{"compound": "tetragonal SrTiO3", "space_group": "I4/mcm", "measured": "SrTiO3 (Pm-3m): electronic permittivity 6.2 (from n squared); SrTiO3 (cubic, Pm-3m): refractive index 2.41 (298 K)", "method": "GGA-PBEsol", "orientationally averaged electronic relative permittivity εr,∞": 6.374, "n∞ (orientational average)": 2.525}
{"compound": "BaCaAsI", "space_group": "Pmm2", "method": "PET-OMAD-S (machine-learned potential)", "remark": "without LO-TO splitting", "top zone-centre optical mode [cm⁻¹]": 233}
{"compound": "trigonal ZrSSe", "space_group": "P3m1", "method": "LDA", "cell volume per atom [Å3/atom]": 22.3}
{"compound": "H2Se", "space_group": "P42nm", "method": "rev-vdW-DF2", "hole conductivity effective mass (directional harmonic mean) [m_e]": 0.875}
{"compound": "tetragonal Sr2SnTiO6", "space_group": "I4/m", "system": "biaxially strained by -1.5% in the (100) plane", "method": "GGA-PBEsol", "cell volume per atom [Å3/atom]": 12.3}
{"compound": "ErCo6Ga6", "space_group": "Immm", "method": "GGA-PBE", "cell volume per atom [Å3/atom]": 13.6}
{"compound": "rock-salt CaTe", "space_group": "Fm-3m", "measured": "density 4.33 g/cm³ (B1), a = 6.358 Å (cubic)", "method": "GGA-PBEsol", "ρ_calc [g/cc]": 4.487, "average nearest-neighbor distance [Å]": 3.142, "lattice constant a [Å]": 6.285, "average nearest-neighbor distance at the 6-coordinate Ca site [Å]": 3.142}
{"compound": "rhombohedral Ti5AlSiC3", "space_group": "R3m", "method": "GGA-PBEsol", "formation energy [eV/atom]": -0.86}
{"compound": "orthorhombic BaPbO3", "system": "uniaxial strain ε = -1% along [100]", "method": "GGA-PBE", "ΔE vs. the undeformed cell [meV atom⁻¹]": 0.794, "uniaxial stress (tension positive) [GPa]": -1.456}
{"compound": "orthorhombic TiTa2NbC4", "space_group": "Cmmm", "method": "GGA-PBEsol", "computed energy band gap [eV]": 0.00}
{"compound": "orthorhombic HfZr2Ta3N6", "space_group": "Pmm2", "system": "biaxially strained by -1% in the (010) plane", "method": "GGA-PBEsol", "computed energy band gap [eV]": 0.00}
{"compound": "In3Ga2As5", "space_group": "R3m", "method": "LDA", "formation energy [eV/atom]": -0.23}
{"compound": "orthorhombic MgSnSb2", "space_group": "Ima2", "method": "PBE+D3", "mean density of states in a window of roughly ±0.2 eV centred on EF [states/eV per atom]": 0.461}
{"compound": "tetragonal HfTiC2", "space_group": "P4/mmm", "method": "PET-OMat-S (machine-learned potential)", "K0 [GPa]": 233}
{"compound": "monoclinic GeSn2N4", "space_group": "Pm", "method": "GGA-PBEsol", "remark": "doubtful: the gap is so narrow that the bands may be inverted", "electron band mass [m_e]": 0.12}
{"compound": "tetragonal Sn4ZnS5", "space_group": "I4/mmm", "system": "under 3 GPa pressure", "method": "r²SCAN+rVV10", "lattice constant a [Å]": 3.978, "c-axis length [Å]": 28.25, "ρ_calc [g/cc]": 5.203, "average nearest-neighbor distance [Å]": 2.509, "d_min(Zn–first shell) [Å]": 2.290, "distance from Zn to its farthest first-shell neighbor [Å]": 2.290}